With a collision-limit estimate on PBE0-D3(BJ), we obtain for the gas-phase reaction YMeCl2 → YCl2 + Me (remark: not checked against measurements) a log10 of an upper bound on the high-pressure rate constant in s⁻¹ (200 °C) of -13.1, a log10 of an upper bound on the high-pressure rate constant in s⁻¹ (300 °C) of -7.8 and a log10 of an upper bound on the high-pressure rate constant in s⁻¹ (400 °C) of -4.1.

Calculations on the gas-phase reaction Cu(hfac)2(OMe2) → Cu(hfac)2 + Me2O (hfac: hexafluoroacetylacetonato) with a collision-limit estimate on ωB97M-V//PBE0-D3(BJ) (remark: not checked against measurements) yield a log10 of an upper bound on the high-pressure rate constant in s⁻¹ (200 °C) of 11.4 and a log10 of an upper bound on the high-pressure rate constant in s⁻¹ (300 °C) of 12.6.

Calculations on the gas-phase reaction SiMe3I → SiMe3 + I with a collision-limit estimate on ωB97M-V//PBE0-D3(BJ) (remark: not checked against measurements) yield a log10 of an upper bound on the high-pressure rate constant in s⁻¹ (200 °C) of -20.5, a log10 of an upper bound on the high-pressure rate constant in s⁻¹ (300 °C) of -14.0 and a log10 of an upper bound on the high-pressure rate constant in s⁻¹ (400 °C) of -9.4.

Calculations on the gas-phase reaction MgMe2 → MgMe + Me with a collision-limit estimate on ωB97M-V//PBE0-D3(BJ) (remark: not checked against measurements) yield a log10 of an upper bound on the high-pressure rate constant in s⁻¹ (200 °C) of -13.2, a log10 of an upper bound on the high-pressure rate constant in s⁻¹ (300 °C) of -7.9 and a log10 of an upper bound on the high-pressure rate constant in s⁻¹ (400 °C) of -4.1.

With a collision-limit estimate on CCSD(T)//PBE0-D3(BJ), we obtain for the gas-phase reaction MoO2H2 → MoO2H + H (remark: not checked against measurements) a log10 of an upper bound on the high-pressure rate constant in s⁻¹ (200 °C) of -16.1, a log10 of an upper bound on the high-pressure rate constant in s⁻¹ (300 °C) of -10.3 and a log10 of an upper bound on the high-pressure rate constant in s⁻¹ (400 °C) of -6.2.

With a collision-limit estimate on ωB97M(2)//PBE0-D3(BJ), we obtain for the gas-phase reaction NiCl2(SMe2) → NiCl2 + Me2S (remark: not checked against measurements) a log10 of an upper bound on the high-pressure rate constant in s⁻¹ (200 °C) of 4.4, a log10 of an upper bound on the high-pressure rate constant in s⁻¹ (300 °C) of 6.6 and a log10 of an upper bound on the high-pressure rate constant in s⁻¹ (400 °C) of 8.1.

With a collision-limit estimate on ωB97M-V//PBE0-D3(BJ), we obtain for the gas-phase reaction AsMe2(NEtMe) → AsMe2 + NEtMe (remark: not checked against measurements) a log10 of an upper bound on the high-pressure rate constant in s⁻¹ (200 °C) of -5.8, a log10 of an upper bound on the high-pressure rate constant in s⁻¹ (300 °C) of -1.4 and a log10 of an upper bound on the high-pressure rate constant in s⁻¹ (400 °C) of 1.7.

Calculations on the gas-phase reaction SnCl2(AsH3) → SnCl2 + AsH3 with a collision-limit estimate on r2SCAN-D4//PBE0-D3(BJ) (remark: not checked against measurements) yield a log10 of an upper bound on the high-pressure rate constant in s⁻¹ (200 °C) of 12.6.

With a collision-limit estimate on r2SCAN-D4//PBE0-D3(BJ), we obtain for the gas-phase reaction La(NHMe)3 → La(NHMe)2 + NHMe (remark: not checked against measurements) a log10 of an upper bound on the high-pressure rate constant in s⁻¹ (200 °C) of -18.1, a log10 of an upper bound on the high-pressure rate constant in s⁻¹ (300 °C) of -11.5 and a log10 of an upper bound on the high-pressure rate constant in s⁻¹ (400 °C) of -6.9.

With a collision-limit estimate on ωB97M-V//PBE0-D3(BJ), we obtain for the gas-phase reaction [Ti(OMe)4]2 → 2 Ti(OMe)4 (remark: not checked against measurements) a log10 of an upper bound on the high-pressure rate constant in s⁻¹ (200 °C) of 9.6, a log10 of an upper bound on the high-pressure rate constant in s⁻¹ (300 °C) of 11.3 and a log10 of an upper bound on the high-pressure rate constant in s⁻¹ (400 °C) of 12.5.

With a collision-limit estimate on CCSD(T)//PBE0-D3(BJ), we obtain for the gas-phase reaction Ir(Me-amd)(cod) → Ir(cod) + Me-amd (Me-amd: N,N'-dimethylacetamidinato, cod: 1,5-cyclooctadiene) (remark: not checked against measurements; the program warned about an electronic state) a log10 of an upper bound on the high-pressure rate constant in s⁻¹ (200 °C) of -33.3, a log10 of an upper bound on the high-pressure rate constant in s⁻¹ (300 °C) of -23.9 and a log10 of an upper bound on the high-pressure rate constant in s⁻¹ (400 °C) of -17.2.

Calculations on the gas-phase reaction OsCp2 → OsCp + Cp with a collision-limit estimate on PBE0-D3(BJ) (remark: not checked against measurements) yield a log10 of an upper bound on the high-pressure rate constant in s⁻¹ (200 °C) of -48.8, a log10 of an upper bound on the high-pressure rate constant in s⁻¹ (300 °C) of -36.5 and a log10 of an upper bound on the high-pressure rate constant in s⁻¹ (400 °C) of -27.8.

Calculations on the gas-phase reaction SnMe3(NiPr2) → SnMe3 + NiPr2 with a collision-limit estimate on PBE0-D3(BJ) (remark: not checked against measurements) yield a log10 of an upper bound on the high-pressure rate constant in s⁻¹ (200 °C) of -7.2, a log10 of an upper bound on the high-pressure rate constant in s⁻¹ (300 °C) of -2.6 and a log10 of an upper bound on the high-pressure rate constant in s⁻¹ (400 °C) of 0.7.

With a collision-limit estimate on r2SCAN-D4//PBE0-D3(BJ), we obtain for the gas-phase reaction TaCl4(OH) → TaCl4 + OH (remark: not checked against measurements) a log10 of an upper bound on the high-pressure rate constant in s⁻¹ (200 °C) of -28.7, a log10 of an upper bound on the high-pressure rate constant in s⁻¹ (300 °C) of -20.6 and a log10 of an upper bound on the high-pressure rate constant in s⁻¹ (400 °C) of -15.0.

Calculations on the gas-phase reaction WF4Cl2 → WF3Cl2 + F with a collision-limit estimate on ωB97M-V//PBE0-D3(BJ) (remark: not checked against measurements) yield a log10 of an upper bound on the high-pressure rate constant in s⁻¹ (200 °C) of -26.5, a log10 of an upper bound on the high-pressure rate constant in s⁻¹ (300 °C) of -18.7 and a log10 of an upper bound on the high-pressure rate constant in s⁻¹ (400 °C) of -13.2.

Calculations on the gas-phase reaction SeFCl → SeCl + F with a collision-limit estimate on ωB97M(2)//PBE0-D3(BJ) (remark: not checked against measurements) yield a log10 of an upper bound on the high-pressure rate constant in s⁻¹ (200 °C) of -20.3, a log10 of an upper bound on the high-pressure rate constant in s⁻¹ (300 °C) of -13.9 and a log10 of an upper bound on the high-pressure rate constant in s⁻¹ (400 °C) of -9.5.

Calculations on the gas-phase reaction WF5(NEtMe) → WF5 + NEtMe with a collision-limit estimate on PBE0-D3(BJ) (remark: not checked against measurements) yield a log10 of an upper bound on the high-pressure rate constant in s⁻¹ (200 °C) of -11.9, a log10 of an upper bound on the high-pressure rate constant in s⁻¹ (300 °C) of -6.3 and a log10 of an upper bound on the high-pressure rate constant in s⁻¹ (400 °C) of -2.4.

Calculations on the gas-phase reaction Fe(CO)4(thf) → Fe(CO)3(thf) + CO (thf: tetrahydrofuran) with a collision-limit estimate on ωB97M-V//PBE0-D3(BJ) (remark: not checked against measurements; unsure, as CCSD(T) disagrees; a ground state's spin is unsure) yield a log10 of an upper bound on the high-pressure rate constant in s⁻¹ (200 °C) of 9.6, a log10 of an upper bound on the high-pressure rate constant in s⁻¹ (300 °C) of 11.3 and a log10 of an upper bound on the high-pressure rate constant in s⁻¹ (400 °C) of 12.5.

Calculations on the gas-phase reaction Cu(acac)(PF3) → Cu(acac) + PF3 (acac: acetylacetonato) with a collision-limit estimate on CCSD(T)//PBE0-D3(BJ) (remark: not checked against measurements) yield a log10 of an upper bound on the high-pressure rate constant in s⁻¹ (200 °C) of 2.5, a log10 of an upper bound on the high-pressure rate constant in s⁻¹ (300 °C) of 5.1 and a log10 of an upper bound on the high-pressure rate constant in s⁻¹ (400 °C) of 7.0.

Calculations on the gas-phase reaction Sc(SiH3)3 → Sc(SiH3)2 + SiH3 with a collision-limit estimate on ωB97M(2)//PBE0-D3(BJ) (remark: not checked against measurements) yield a log10 of an upper bound on the high-pressure rate constant in s⁻¹ (200 °C) of -6.4, a log10 of an upper bound on the high-pressure rate constant in s⁻¹ (300 °C) of -2.3 and a log10 of an upper bound on the high-pressure rate constant in s⁻¹ (400 °C) of 0.5.

Calculations on the gas-phase reaction Si(nBu)Cl3 → SiCl3 + nBu with a collision-limit estimate on PBE0-D3(BJ) (remark: not checked against measurements) yield a log10 of an upper bound on the high-pressure rate constant in s⁻¹ (200 °C) of -20.0, a log10 of an upper bound on the high-pressure rate constant in s⁻¹ (300 °C) of -12.9 and a log10 of an upper bound on the high-pressure rate constant in s⁻¹ (400 °C) of -7.9.

With a collision-limit estimate on PBE0-D3(BJ), we obtain for the gas-phase reaction SnMe3(acac) → SnMe2(acac) + Me (acac: acetylacetonato) (remark: not checked against measurements) a log10 of an upper bound on the high-pressure rate constant in s⁻¹ (200 °C) of -11.2, a log10 of an upper bound on the high-pressure rate constant in s⁻¹ (300 °C) of -6.0 and a log10 of an upper bound on the high-pressure rate constant in s⁻¹ (400 °C) of -2.4.

Calculations on the gas-phase reaction TaI2 → TaI + I with a collision-limit estimate on r2SCAN-D4//PBE0-D3(BJ) (remark: not checked against measurements; a ground state's spin is unsure; spin-orbit coupling is treated only roughly) yield a log10 of an upper bound on the high-pressure rate constant in s⁻¹ (200 °C) of -27.1, a log10 of an upper bound on the high-pressure rate constant in s⁻¹ (300 °C) of -19.5 and a log10 of an upper bound on the high-pressure rate constant in s⁻¹ (400 °C) of -14.2.

With a collision-limit estimate on ωB97M(2)//PBE0-D3(BJ), we obtain for the gas-phase reaction TiF(OMe)3 → Ti(OMe)3 + F (remark: not checked against measurements) a log10 of an upper bound on the high-pressure rate constant in s⁻¹ (200 °C) of -43.0, a log10 of an upper bound on the high-pressure rate constant in s⁻¹ (300 °C) of -32.2 and a log10 of an upper bound on the high-pressure rate constant in s⁻¹ (400 °C) of -24.5.